Simulation summary

a cubic LiCl (100)/cubic BeS (100) junction, lattice match 2 was studied in r2SCAN+rVV10, where its W_sep equals 0.638 J/m², its shortest interatomic distance across the interface equals 2.12 angstrom and its dipole potential step across the interface equals -1.44 eV.
Within r2SCAN+rVV10, a tetragonal ZnGeP2 (110)/monoclinic Cu2SiS3 (010) junction is found to have a W_sep of 1.72 J/m², a shortest interatomic distance across the interface of 2.22 angstrom and a dipole potential step across the interface of -0.414 eV.